r2SCAN+rVV10 predicts that GaSbTe (0 0 1) [Pnma] has a VBM depth below vacuum of 5.17 eV.
r²SCAN predicts that a (10-11)-oriented surface of strontium zinc nitride (SrZn2N2) [P-3m1] has a VBM depth below vacuum of 3.04 eV.
r2SCAN+U gives the (01-12) surface of MnSiF6 [R-3] a VBM depth below vacuum of 8.36 eV.
r²SCAN gives a (0 0 1)-oriented surface of strontium gold nitride (Sr2AuN) [Cmcm] a VBM depth below vacuum of 2.91 eV.
r²SCAN gives magnesia (1 0 0) [Fm-3m] a VBM depth below vacuum of 5.44 eV. In the lab, it shows an ionisation energy of 6.7 eV (rock-salt, (100) face).
r²SCAN predicts that a (1 1 -2)-oriented surface of yttrium molybdenum oxide (Y5Mo2O12) [C2/m] has a VBM depth below vacuum of 4.10 eV.
r2SCAN+rVV10 predicts that cubic barium fluoride (1 1 1) has a VBM depth below vacuum of 7.66 eV.
r²SCAN predicts that chalcopyrite cadmium tin arsenide (1 1 0) has a VBM depth below vacuum of 5.17 eV.
r²SCAN gives a (1 1 0)-oriented surface of rubidium copper oxide (RbCuO2) [Cmcm] a VBM depth below vacuum of 3.47 eV.
r²SCAN gives the (11-23) surface of Ti8O13 [R-3] a VBM depth below vacuum of 3.70 eV.
r2SCAN+rVV10 predicts that carbonyl diazide (0 0 1) [Pnma] has a VBM depth below vacuum of 7.46 eV.
r²SCAN predicts that y-yttrium pyrosilicate (0 0 1) has a VBM depth below vacuum of 7.52 eV.
r²SCAN predicts that a (1 0 3)-oriented surface of lithium barium telluride (Li2BaTe2) [I4/mmm] has a VBM depth below vacuum of 4.53 eV.
r²SCAN predicts that a (1 1 0)-oriented surface of magnesium tin oxide (MgSn2O5) [Cmcm] has a VBM depth below vacuum of 7.03 eV.
r²SCAN gives the (100) surface of CrTaO4 [I41md] a VBM depth below vacuum of 6.49 eV.
r²SCAN predicts that ilmenite-type zinc metastannate (0001) has a VBM depth below vacuum of 7.06 eV.